DFT results

1. D03-ordered triiron aluminide, (001) biaxial strain, ε = +1%: HSE12s (remark: doubtful: the cells may be in different spin or electronic states, so their differences needn't come from the stated change) lowest q = 0 optical phonon frequency ν_opt (minus sign if imaginary) -351.0 cm⁻¹
2. Rh₃CuIn₄ [P4/mmm, #123]: MACE-MPA-0 (machine-learned potential) lowest q = 0 optical phonon frequency ν_opt (minus sign if imaginary) 53.89 cm⁻¹
3. LaNiCuSi [P63mc]: DFT-PBEsol (remark: without LO-TO splitting) ω_max(Γ) 357 cm⁻¹
4. Mg₅Y [Cmmm, #65]: DFT-PBEsol density of states within about 0.2 eV of the Fermi energy 0.603 states/eV per atom